{"compound": "pyrochlore Hg2Mn2SF6", "method": "r2SCAN+U", "sizes of spin moments (with spin-orbit coupling, Mn) [μB]": 4.27}
{"compound": "Mn2Co2NiRhAl2", "space_group": "P-4m2", "method": "DFT-r2SCAN", "field gradient Vzz (Mn) [×10²¹ V/m²]": -1.17, "field gradient's asymmetry (Mn)": 0.95, "quadrupole coupling size (Mn) [MHz]": 9.30, "highest NQR line (Mn) [MHz]": 2.48, "field gradient Vzz (Ni) [×10²¹ V/m²]": 0.06, "field gradient's asymmetry (Ni)": 0.00}
{"compound": "Zn3Ga4Al", "space_group": "R-3m", "method": "DFT-r2SCAN", "width of hyperbolic range [eV]": 0.00, "mean interband ε2 from 800 to 2500 nm": 44}
{"compound": "TaMo2Se4S2", "space_group": "R3m", "method": "r2SCAN+rVV10", "magnetic moment [μB per atom]": 0.06}